Ga4 Pt3 Sn1 Sr2 [P4̄m2], neutral vacant platinum site (Va(Pt)) (5-fold site), 30 atoms per supercell; r2SCAN+D3(BJ)-ATM; DOS within ~0.4 eV of E_F: 0.429 states/eV per atom